| Crystal | Space group | System | Theory | Remark | Result |
|---|---|---|---|---|---|
| 2H-WSe₂ | - | phosphorus–vacancy complex (P_Se–Va_Se), 2H polytype, at the measured lattice, charge -1, C1 symmetry, local vibrational mode: the 3rd highest of 3 | r²SCAN | may lie within the host's longitudinal optical band | fractional contribution of the defect's phosphorus atom to the kinetic energy of the mode 0.84; kinetic energy fraction of the mode localized on a W neighbor at 2.46 Å from the defect P 0.07; kinetic energy fraction of the mode localized on a W neighbor at 2.42 Å from the defect P 0.04; inclination to the c axis of the motion of the phosphorus atom in the defect 84 deg |
| rutile SnO2 | P42/mnm | N on O's site next to interstitial H, charge 0, Cs symmetry, local vibrational mode: the 2nd highest of 4, a bend or wag of H across its bond to N | r²SCAN | - | fractional contribution of the defect's hydrogen atom to the kinetic energy of the mode 0.95; fractional contribution of the defect's nitrogen atom to the kinetic energy of the mode 0.04; inclination to the c axis of the motion of the hydrogen atom in the defect 90 deg |
| monoclinic HfO2 | P21/c | C on O's site next to Sc on Hf's site, charge +1, at a 3-fold site of O, C1 symmetry, local vibrational mode: the only one, mainly a stretch of O-C | r²SCAN | the ground state's spin is unsure | fractional contribution of the defect's carbon atom to the kinetic energy of the mode 0.61; mode kinetic energy fraction on O at 1.32 Å from the defect's C 0.38 |
| AlN | - | magnesium–hydrogen complex (Mg_Al–Hᵢ), charge 0, Cs symmetry, local vibrational mode: the 2nd highest of 3, a bend or wag of H across its bond to N | r²SCAN | - | fractional contribution of the defect's hydrogen atom to the kinetic energy of the mode 0.88; inclination to the c axis of the motion of the hydrogen atom in the defect 25 deg |
| wurtzite ZnO | P63mc | Ag on Zn's site next to Si on Zn's site, charge +1, C1 symmetry, local vibrational mode: the 5th highest of 5, in a phonon gap | r²SCAN | - | fractional contribution of the defect's silicon atom to the kinetic energy of the mode 0.12; kinetic energy distribution (KED) fraction for the more strongly contributing of 2 O atoms located 1.67 Å from the defect Si 0.10; fraction of the mode's kinetic energy on a nearby Zn atom 0.08; mode kinetic energy fraction on O at 1.63 Å from the defect's Si 0.07; mode kinetic energy fraction on O at 1.66 Å from the defect's Si 0.06; fractional contribution to the mode's kinetic energy from the smaller contributor of 2 oxygen atoms 1.67 Å from the defect's silicon 0.06 |
| diamond-cubic Ge | Fd-3m | N on Ge's site next to interstitial F, at the measured lattice, charge 0, C1 but nearly Cs symmetry, local vibrational mode: the 3rd highest of 4 | r²SCAN | the structure may be metastable in r2SCAN | fractional contribution of the defect's nitrogen atom to the kinetic energy of the mode 0.85; fractional contribution of the defect's fluorine atom to the kinetic energy of the mode 0.06; kinetic energy fraction of the mode localized on a Ge neighbor at 1.96 Å from the defect N 0.04; angular deviation from ⟨111⟩ of the motion of the nitrogen atom in the defect 21 deg |
| ordered Hf₀.₅Zr₀.₅O₂ | Pc | nitrogen–silicon complex (N_O–Si_Hf), polar orthorhombic phase, Hf and Zr in alternate (001) planes, charge +2, at a 4-fold site of O, C1 symmetry, local vibrational mode: the 4th highest of 4 | r²SCAN | - | mode kinetic energy fraction on O at 1.66 Å from the defect's Si 0.29; mode kinetic energy fraction on O at 1.64 Å from the defect's Si 0.28; mode kinetic energy fraction on O at 1.65 Å from the defect's Si 0.17; fractional contribution of the defect's silicon atom to the kinetic energy of the mode 0.15; fractional contribution of the defect's nitrogen atom to the kinetic energy of the mode 0.03 |
| HfSiO4 | I41/amd | B on Si's site next to a vacancy of O, charge +1, Cs symmetry, local vibrational mode: the 2nd highest of 3 | r²SCAN | may lie within the host's longitudinal optical band | fractional contribution of the defect's boron atom to the kinetic energy of the mode 0.59; kinetic energy distribution (KED) fraction for the more strongly contributing of 2 O atoms located 1.39 Å from the defect B 0.13; fractional contribution to the mode's kinetic energy from the smaller contributor of 2 oxygen atoms 1.39 Å from the defect's boron 0.13; inclination to the c axis of the motion of the boron atom in the defect 90 deg |
| molybdenite (MoS₂) | P6₃/mmc | oxygen–titanium complex (O_S–Ti_Mo), 2H polytype, at the measured lattice, charge 0, Cs symmetry, local vibrational mode: the 4th highest of 4, mostly of atoms other than the defect's O, in a phonon gap | r²SCAN | - | mode kinetic energy fraction on the top contributor of 3 nearby S atoms 0.19; fraction of the mode's kinetic energy on a Mo atom 2.04 Å from the defect's O atom (larger fraction of 2 such atoms) 0.15; squared amplitude of the normalised mass-weighted eigenvector on a Mo atom 2.04 Å from the defect O, smaller of 2 such values 0.14; kinetic energy fraction of the mode localized on a Ti neighbor at 1.99 Å from the defect O 0.10; fraction of the mode's kinetic energy on a nearby S atom (2nd largest contribution among 3 such atoms) 0.08; normalised kinetic energy distribution (KED) weight of the S atom contributing 3rd most to the mode out of 3 nearby 0.07 |
| hexagonal La₂O₃ | - | nitrogen–silicon complex (N_O–Si_La), charge +3, at a 4-fold site of O, C1 symmetry, local vibrational mode: the highest of 5, mainly a stretch of O-N | r²SCAN | - | fractional contribution of the defect's nitrogen atom to the kinetic energy of the mode 0.56; mode kinetic energy fraction on O at 1.37 Å from the defect's N 0.43; inclination to the c axis of the motion of the nitrogen atom in the defect 46 deg |
| AlAs | - | substitutional oxygen impurity at the arsenic site (O_As), charge -1, Cs symmetry, local vibrational mode: the 4th highest of 8, in a phonon gap | r²SCAN | - | fractional contribution of the defect's oxygen atom to the kinetic energy of the mode 0.20; mode kinetic energy fraction on Al at 1.98 Å from the defect's O 0.17; angular deviation from ⟨110⟩ of the motion of the oxygen atom in the defect 4 deg |
| InP | - | magnesium–phosphorus complex (Mg_In–P_In), charge +1, Cs symmetry, local vibrational mode: the 6th highest of 12 found about its light atoms, mostly of atoms other than the defect's P and Mg, in a phonon gap | r²SCAN | further local modes may be missing | highest proportion of the mode's vibrational kinetic energy localised on any one of the 3 P neighbours 2.27 Å from the P of the defect 0.31; E_kin(atom)/E_kin(mode) for one P at 2.23 Å from the defect P 0.25; mode kinetic energy fraction on the 2nd largest contributor of the 3 P neighbors 2.27 Å from the defect's P 0.12; fractional contribution of the defect's magnesium atom to the kinetic energy of the mode 0.07; mode kinetic energy fraction on the 3rd largest contributor of the 3 P neighbours 2.27 Å from the defect's P 0.07; kinetic energy fraction of the mode localized on a P neighbor at 2.55 Å from the defect Mg 0.03 |